BaYLiTe3 (space group P2_1/m, #11) by HSE06 -> mean radius of the first coordination shell around the tellurium site 2.922 Å
BaTeCl (space group C2/m, #12) by r2SCAN -> mean radius of the first coordination shell around the tellurium site 2.770 Å
C26H12Cl4GaTe14 (space group P21/m) by r2SCAN+D3(BJ) -> mean radius of the first coordination shell around the tellurium site 2.090 Å